Simulation summary

| Crystal | Space group | Case | Theory | Remark | Result |
|---|---|---|---|---|---|
| LiAgTa₂O₆ | R3, No. 146 | -1.5% biaxial strain in the (0001) plane, other dimensions held | DFT-PBEsol | doubtful | hole mass (harmonic mean over directions) 1.749 m_e |
| Sc₂In₂Al₃N₇ | Cm, No. 8 | -0.75% biaxial strain in the (001) plane | DFT-PBEsol | - | hole mass (harmonic mean over directions) 0.553 m_e; energy relative to the unstrained cell 1.742 meV/atom; mean in-plane stress, positive in tension -3.397 GPa |
| NaMnAs | P4/nmm, No. 129 | +2.4% biaxial strain in the (110) plane | DFT (LDA) | doubtful: the gap is so narrow that the bands may be inverted | hole mass (harmonic mean over directions) 0.343 m_e |
| InGa3SeS3 | P3m1 | - | PBEsol+D3(BJ) | - | hole mass (harmonic mean over directions) 0.305 m_e |